Computed values

Cu2HgSnTe2Se2 (C2, monoclinic) / HSE06 hybrid DFT / calculated band-gap energy: 0.37 eV
Cs2GeCl4 (Fmm2, orthorhombic) / HSE06 hybrid DFT / calculated band-gap energy: 2.77 eV
Si2N2Te (Cmc21, orthorhombic) / HSE06 hybrid DFT / calculated band-gap energy: 2.00 eV
PdSiO3 (R-3) / HSE06 hybrid DFT / calculated band-gap energy: 3.12 eV
BiZnCl4 (P4/nnc) / HSE06 hybrid DFT / calculated band-gap energy: 3.68 eV
Li2Mg2O3 (R-3m) / HSE06 hybrid DFT / calculated band-gap energy: 6.64 eV
In2SiO5 (Pnnm, orthorhombic) / r2SCAN meta-GGA / calculated band-gap energy: 2.83 eV
YAgTe2 (P-421m, tetragonal) / HSE06 hybrid DFT / calculated band-gap energy: 1.45 eV
ZnMo2O4 (Fd-3m) / HSE06 hybrid DFT / calculated band-gap energy: 2.48 eV
CrB2O6 (P-1) / r2SCAN meta-GGA / calculated band-gap energy: 2.76 eV
HoGeTe3 (R-3, rhombohedral) / HSE06 hybrid DFT (remark: 4f levels left out) / calculated band-gap energy: 1.31 eV
La2BiO2 (Cmme) / r2SCAN meta-GGA / calculated band-gap energy: 0.00 eV
Sr10As2Se7 (P21/c, monoclinic) / HSE06 hybrid DFT / calculated band-gap energy: 1.92 eV
Nb2S (P4/nmm, tetragonal) / r2SCAN+rVV10 / calculated band-gap energy: 0.00 eV
MgZr4 (I4/m) / r2SCAN meta-GGA / calculated band-gap energy: 0.00 eV
In2V3Cl8 (C2/m, monoclinic) / HSE06 hybrid DFT / calculated band-gap energy: 3.14 eV
K2PaTaO6 (Fm-3m, cubic) / HSE06 hybrid DFT / calculated band-gap energy: 4.90 eV
TiB3O6 (P63/m, hexagonal) / HSE06 hybrid DFT / calculated band-gap energy: 2.98 eV
Th2SnO5 (P-3m1, trigonal) / HSE06 hybrid DFT / calculated band-gap energy: 2.99 eV
Lu2SCl4 (P-1) / HSE06 hybrid DFT / calculated band-gap energy: 4.62 eV
Li2CaMgAl2N4 (P-1) / r2SCAN meta-GGA / calculated band-gap energy: 3.63 eV
Al4Ge3O12 (P21212, orthorhombic) / r2SCANh / calculated band-gap energy: 5.15 eV
Ac3MgIr (Cmcm) / r2SCAN+rVV10 / calculated band-gap energy: 0.00 eV
V9SiO25 (P-1) / r2SCAN+U / calculated band-gap energy: 1.59 eV